Computed values

1. O-site vacancy in amorphous quaternary In–Ga–Zn–O, In:Ga:Zn = 2:3:1: DD-PBE0 (remark: a learned potential made the glass; not checked against measurements) standard deviation across samples of the long-range diffusion barrier starting from the lowest-energy site, charge +2 0.25 eV
2. V_O defect in amorphous Ga-Zn oxide, Ga/Zn = 5/1: HISS (remark: a learned potential made the glass; not checked against measurements) standard deviation across samples of the long-range diffusion barrier starting from the lowest-energy site, charge +2 0.24 eV
3. interstitial H in non-crystalline In-Sn oxide of metal ratio In:Sn = 9:1: HSE06 (remark: a learned potential made the glass; the activation energy is too high, to judge by measurements on In-Ga-Zn oxides) standard deviation across samples of the long-range diffusion barrier starting from the lowest-energy site, charge +1 0.18 eV
4. interstitial H in non-crystalline Ga-Zn oxide of metal ratio Ga:Zn = 1:1: HISS (remark: a learned potential made the glass; the activation energy is too high, to judge by measurements) standard deviation across samples of the long-range diffusion barrier starting from the lowest-energy site, charge +1 0.16 eV